First-principles data

## second transition state in the aqueous cleavage of the In-O bond of In(OH)2(H2O)-OSn(OH)3 (a cluster model of an oxide of In, Ga, Zn or Sn, such as IGZO or ITO) by H2O2 (keeping its O-O bond), 3 further explicit waters, etchant at 1 mol/L, a path on which the metal first binds the new group; at this point: In-O breaks
ωB97M-V/SMD//B3LYP-D4 results
WBI(In–O_leaving): 0.07
IAO partial charge of the central In: 1.61 e
IAO-derived partial atomic charge on the O being displaced: -0.88 e

## third transition state in the aqueous cleavage of the In-O bond of In(OH)2(H2O)-OZn(OH)(H2O)2 (a cluster model of an oxide of In, Ga, Zn or Sn, such as IGZO or ITO) by HF2⁻, 3 further explicit waters, etchant at 1 mol/L, a path on which the metal first binds the new group; at this point: 2 H transfers
ωB97M-V/SMD//B3LYP-D4 results
WBI(In–O_leaving): 0.24